First-principles data

MnSe2 (Pa-3, #205); LAK; maximum local spin moment 4.495 μ_B; vs expt.: MnSe2 (cubic, Pa-3): ordered moment 5 μB (for Mn, 4.2 K)
MnTe (I-4m2, #119), under an applied pressure of 6 GPa; PBEsol; maximum local spin moment 3.790 μ_B; vs expt.: MnTe (NiAs type, P63/mmc) at ambient pressure: ordered moment 5 μB (for Mn)
RbV3TaO9 (Pmn21, #31); r²SCAN; maximum local spin moment 1.100 μ_B
TiFeI6 (R3); rVV10; maximum local spin moment 3.383 μ_B
FeCoO2 (P2/m), -1.5% biaxial strain in the (100) plane; PBEsol; maximum local spin moment 3.410 μ_B; strain energy Es 3.754 meV atom⁻¹; half-trace of the in-plane stress tensor (compression negative) -4.269 GPa
PtMnFeO4 (Imma, #74); r²SCAN; maximum local spin moment 4.430 μ_B
Li2VO3 (Cc, #9), moments aligned ferromagnetically; revPBE; maximum local spin moment 1.000 μ_B
KBaVO3 (Cmce, #64); PBE+U; maximum local spin moment 1.800 μ_B